Crystal; Space group; Functional; Density of states within about 0.2 eV of the Fermi level [states/eV per atom]
Sr2BaNbO6; C2/m; PBEsol; 0.966